Simulation summary

According to PET-OMat-S (machine-learned potential), PbBiFeTiO6 (Imm2, No. 44) (+3% (001) biaxial strain, out-of-plane dimension fixed) has an energy relative to the unstrained cell of 17.46 meV/atom and a mean in-plane stress, positive in tension of 6.194 GPa.